Computed values

crystal & system & functional & remark & result \\
\hline
AlN(10-10) with all Al on-top sites singly occupied by NH2 and all N on-top sites by H & band of the symmetric N-H stretch of weakly hydrogen-bonded NH2 bonded to Al (one mode per cell) at the reacting site after the step N-H* + Hf(NMe2)4 → N-Hf(NMe2)3* + HNMe2, cell area 0.9 nm² & r²SCAN+rVV10 & the product may have lower forms & average length of the bonds undergoing the stretching vibration 1.013 Å; H···N hydrogen-bond length 2.47 Å \\
OH-covered β-Ga2O3(010) with 5.8 terminal OH nm⁻² and 5.8 bridging OH nm⁻² & band of the O-H stretch of hydrogen-bonded OH bonded to two Ga (the 2nd highest in wavenumber of 4 such; 2 modes per cell), cell area 1.4 nm² & PBEsol & - & average length of the bonds undergoing the stretching vibration 1.027 Å \\
Ge(100)-(2×1) with 0.5 ML OH and 0.5 ML H (one of each on every dimer, OH all on one side of the row) & band of the O-H stretch of OH bonded to Ge (3 modes per cell) at the reacting site before the step O-H* + MoO2Cl2 → O-MoO2Cl* + HCl, cell area 1.3 nm² & rev-vdW-DF2 & - & average length of the bonds undergoing the stretching vibration 0.976 Å \\
Si(001)(2×1)-H & band of the antisymmetric B-H stretch of BH2 bonded to Ge and Si (one mode per cell) at the reacting site after the step BH3(g) + H* → BH2* + H2(g) (at a surface Ge atom next to Si), cell area 2.4 nm² & r²SCAN+rVV10 & the product may have lower forms & average length of the bonds undergoing the stretching vibration 1.190 Å; longitudinal Cartesian force constant between the bonded atoms 22.3 eV/Å² \\
bare Mo(110) & band of the antisymmetric C-H stretch of CH2 bonded to C and S (mixed with the antisymmetric C-H stretch of CH3 bonded to C; one mode per cell) at the reacting site after the step EtSH → SEt* + H* (EtSH dissociates at a bond to H), 1.1 nm² cell & rev-vdW-DF2 & the product may have lower forms & average length of the bonds undergoing the stretching vibration 1.101 Å \\
hydroxylated α-Al2O3(0001), with 15.3 bridging OH per nm² & band of the antisymmetric N-C stretch of CH3 bonded to N (mixed with the bend of OH bonded to two Al; rock of CH3 bonded to N; one mode per cell) at the reacting site after the step O-H* + SiMe2(NMe2)2 → O-SiMe2(NMe2)* + HNMe2, 1.4 nm² cell & r²SCAN+rVV10 & the product may have lower forms & average length of the bonds undergoing the stretching vibration 1.456 Å; longitudinal Cartesian force constant between the bonded atoms 20.2 eV/Å²; portion of the band attributable to the stated motion 30 % \\
HfO2(-111) (monoclinic, clean surface) & band of the C-H stretch of CH3 bonded to N (mixed with the symmetric C-H stretch of CH3 bonded to Si; the 2nd highest in wavenumber of 3 such; one mode per cell) at the reacting site after the step SiMe3(NMe2) → SiMe3* + NMe2*, cell area 1.3 nm² & rev-vdW-DF2 & the product may have lower forms & average length of the bonds undergoing the stretching vibration 1.104 Å \\
hydroxylated α-cristobalite SiO2(101) (single silanols, 4.9 OH/nm²) & band of the Si-O stretch of OH bonded to Si (mixed with the bend of OH bonded to Si; motion of the slab's own bonds; 4 modes per cell) at the reacting site before the step O-H* + Hf(NEtMe)4 → O-Hf(NEtMe)3* + HNEtMe, cell area 1.6 nm² & rev-vdW-DF2 & - & average length of the bonds undergoing the stretching vibration 1.644 Å \\
β-Si3N4(0001) with 6.0 NH2 and 6.0 NH per nm² & band of the symmetric N-H stretch of weakly hydrogen-bonded NH2 bonded to Hf and Si (one mode per cell) at the reacting site before the step N-HfCl3* + NH3 → N-HfCl2(NH2)* + HCl (earlier: HfCl4 binds at N-H and loses Cl as HCl), 1.5 nm² cell & rev-vdW-DF2 & - & average length of the bonds undergoing the stretching vibration 1.024 Å \\
hydroxylated MgO(111), with 13.1 bridging OH per nm² & band of the O-H stretch of weakly hydrogen-bonded OH bonded to three Mg (one mode per cell) at the reacting site after the step O-H* + MoO2Cl2 → O-MoO2Cl* + HCl, cell area 0.9 nm² & r²SCAN+rVV10 & the product may have lower forms & average length of the bonds undergoing the stretching vibration 0.961 Å; longitudinal Cartesian force constant between the bonded atoms 49.3 eV/Å²; H···Cl hydrogen-bond length 2.41 Å \\
(0001)-oriented SiC (4H polytype) with one hydrogen atom bonded to each uppermost silicon atom & band of the Hf-Cl stretch of Cl bonded to Hf (mixed with the motion of the slab's own bonds; 2 modes per cell) at the reacting site after the step Si-H* + HfCl4 → Si-HfCl3* + HCl, cell area 1.0 nm² & rev-vdW-DF2 & the product may have lower forms & average length of the bonds undergoing the stretching vibration 2.324 Å \\
Ru(0001) (clean) & band of the antisymmetric C-H stretch of CH2 bonded to C and S (mixed with the antisymmetric C-H stretch of CH3 bonded to C; one mode per cell) at the reacting site after the step EtSH → SEt* + H* (EtSH dissociates at a bond to H), cell area 1.0 nm² & r²SCAN+rVV10 & the product may have lower forms & average length of the bonds undergoing the stretching vibration 1.093 Å; longitudinal Cartesian force constant between the bonded atoms 30.4 eV/Å²; portion of the band attributable to the stated motion 66 % \\
Co(0001) (clean) & band of the antisymmetric C-H stretch of CH3 bonded to C (2 modes per cell) at the reacting site after the step EtSH → SEt* + H* (EtSH dissociates at a bond to H), cell area 0.8 nm² & r²SCAN+rVV10 & the product may have lower forms & average length of the bonds undergoing the stretching vibration 1.094 Å; longitudinal Cartesian force constant between the bonded atoms 29.6 eV/Å² \\
H-terminated diamond(111) (one H per surface C atom) & band of the C-H stretch of CH bonded to three C (one mode per cell) at the reacting site before the step C-H* + HfCl4 → C-HfCl3* + HCl, cell area 0.9 nm² & r²SCAN+rVV10 & - & average length of the bonds undergoing the stretching vibration 1.106 Å; longitudinal Cartesian force constant between the bonded atoms 26.5 eV/Å² \\
hydroxylated bixbyite-type In2O3(111) (3.4 bridging OH nm⁻²) & band of the In-O stretch of OH bonded to Hf and In (mixed with the skeletal bend at Hf bonded to three Cl and two O; skeletal bend at OH bonded to three In; one mode per cell) at the reacting site after the step O-H* + HfCl4 → O-HfCl3* + HCl, cell area 1.8 nm² & PBEsol & the product may have lower forms & average length of the bonds undergoing the stretching vibration 2.180 Å \\